Calculated properties

1. Ca3Cu2Zn2Sb4 (P-3m1): HSE06 calculated energy band gap 0.19 eV
2. Y$_{2}$SnSe (I4$_{1}$/amd): HSE06 calculated energy band gap 0.00 eV
3. FrAsBrF$_{3}$ (C2/m): HSE06 calculated energy band gap 5.00 eV
4. C14H8S4 (P2/c): r2SCAN+rVV10 calculated energy band gap 2.33 eV
5. Ti$_{2}$Pd$_{2}$SnGe (Pm): HSE06 calculated energy band gap 0.82 eV
6. SrVSeO$_{6}$ (P-31c): r2SCAN calculated energy band gap 0.90 eV
7. Rb$_{2}$SnSe$_{2}$S (P-1): r2SCAN+rVV10 calculated energy band gap 2.32 eV
8. Ba$_{3}$Np$_{2}$VO$_{9}$ (P-3m1): r2SCAN calculated energy band gap 0.00 eV
9. Ba$_{2}$NpVO$_{6}$ (Fm-3m): r2SCAN calculated energy band gap 0.42 eV
10. Sr$_{3}$SbAs (Pmmn): HSE06 calculated energy band gap 1.41 eV
11. MgAs$_{2}$Te$_{4}$ (R-3m): HSE06 calculated energy band gap 1.00 eV
12. Na$_{3}$Ce$_{2}$CdS$_{6}$ (C2/m): HSE06 calculated energy band gap 0.33 eV
13. La4PtAl12 (Im-3m): r2SCAN calculated energy band gap 0.00 eV
14. C$_{13}$H$_{17}$NO$_{4}$ (P-1): HSE06 calculated energy band gap 5.33 eV
15. In$_{3}$AsP$_{2}$ (Cc): GW (G0W0 from r2SCAN) calculated energy band gap 1.04 eV
16. Ruddlesden-Popper Ba$_{4}$Zr$_{3}$S$_{10}$ (I4/mmm): GW (G0W0 from r2SCAN) calculated energy band gap 1.51 eV